Calculated properties

Within r2SCAN+rVV10 on rescaled r2SCAN geometries, one Br atom captured by the Co monovacancy in Co1 Si1 (P2$_{1}$3) (remark: not checked against measurements; the small cell strains the interstitial, raising its energy) is found to have a log10 of the vacancies per host atom needed to trap half of the Br (100 °C) of -57.9, a log10 of the vacancies per host atom needed to trap half of the Br (400 °C) of -32.2 and a log10 of the vacancies per host atom needed to trap half of the Br (800 °C) of -20.4.
Within PBEsol on rescaled r2SCAN geometries, one Br atom captured by the Si monovacancy in Si2 Ti1 (Cmcm) (energetically preferred site on the Si sublattice) (remark: not checked against measurements; the lowest interstitial has a host atom off its site, which may take a high barrier to reach; includes the vacancy's move to another kind of site) is found to have a log10 of the vacancies per host atom needed to trap half of the Br (100 °C) of -73.4, a log10 of the vacancies per host atom needed to trap half of the Br (400 °C) of -40.7 and a log10 of the vacancies per host atom needed to trap half of the Br (800 °C) of -25.6.
One Br atom captured by the Ir monovacancy in Ir1 Si1 (Pnma) was studied in PBEsol on rescaled r2SCAN geometries (remark: not checked against measurements; the lowest interstitial has a host atom off its site, which may take a high barrier to reach; the small cell strains the interstitial, raising its energy), where its log10 of the vacancies per host atom needed to trap half of the Br (100 °C) equals -47.0, its log10 of the vacancies per host atom needed to trap half of the Br (400 °C) equals -25.9 and its log10 of the vacancies per host atom needed to trap half of the Br (800 °C) equals -16.1.